Computed values

Task: estimate the r²SCAN result for the rock-salt titanium(III) nitride(100) surface (Fm$\bar{3}$m) (remark: on (100), next to N and Ti).
Answer: energy barrier for dissociating gaseous H$_2$ on the surface (r²SCAN) 0.815 eV, activation barrier E$_a$ for H$_2$(ads) dissociation calculated with the r2SCAN functional 0.90 eV, E$_{TS}$(H$_2$ dissociation, r²SCAN) 0.81 eV and E$_{FS}$(H$_2$ dissociation, adjacent fragments, r²SCAN) 0.74 eV

Q: What does HSE give for chalcopyrite zinc silicon diphosphide?
A: The computed energy gap is 1.96 eV.
As measured, ZnSiP2 (I-42d) has a band gap of 2.07 eV (chalcopyrite).

Task: estimate the GGA-PBEsol result for the Ti$_3$Ge$_2$(221) surface (P4/mbm).
Answer: surface energy 2.01 J/m2

Q: What does the study of adsorption in HSE06 (starting from r2SCAN's structures) give for the Mg$_3$HgO$_4$(010) surface (Pmn2$_1$)?
A: The E$_{ads}$(H) from HSE06 is -1.04 eV.

Task: estimate the r2SCAN+rVV10 result for BaHgPb (C2/m).
Answer: degree of elongation of the equilibrium particle shape 1.1, flatness of the equilibrium crystal habit 1.074, percentage of total facet area from the dominant form in the equilibrium morphology 22 %, mean surface energy of the equilibrium morphology 0.63 J/m2, formation energy of a 5 nm nanoparticle -0.491 eV/atom and Wulff crystal sphericity 0.94

Task: estimate the r²SCAN result for the (01-12) surface of Ba3CaNb2O9 (P-3m1).
Answer: ionisation energy 5.55 eV

Task: estimate the r²SCAN result for the Hf$_3$IrCu$_2$(11$\bar{2}$0) surface (P$\bar{3}$m1).
Answer: work function Φ 4.10 eV

Q: What does r2SCAN+rVV10 give for Cs$_2$Sb$_3$Te$_6$ (C2/m)?
A: The density ρ is 5.23 g/cm³, the energy relative to the most stable decomposition products is 48 meV per atom, the atomisation energy per atom is 2.73 eV/atom and the DOS at the Fermi level is 0.49 per eV per atom.

Q: What does r²SCAN give for the (31-2) surface of Zr4ON4 (C2/m)?
A: The surface energy is 1.30 J/m2.

Q: What does the study of doping limits (r2SCAN+rVV10, against HSE06's band edges) give for orthorhombic diantimony triselenide?
A: The E$_F$ − E$_V$ at the p-type doping limit is 0.09 eV, the n-type Fermi-level pinning position below the conduction band edge is 0.33 eV and the larger of the doping-limit offsets E$_C$ − E$_{lim}$(n) and E$_{lim}$(p) − E$_V$ is 0.33 eV.

Task: estimate the HSE result for YAgO2 (P63/mmc).
Answer: volume 16.5 A^3/atom

Task: estimate the r2SCAN+rVV10 result for a neutral S vacancy in Li2Pb2S3 (R-3m).
Answer: total magnetic moment difference (cell with one vacancy minus perfect cell) 0.00 Bohr magnetons